## monoclinic Cs2BiInCl6 (P21/c)
r2SCAN+rVV10 results
formation energy: -1.68 eV/atom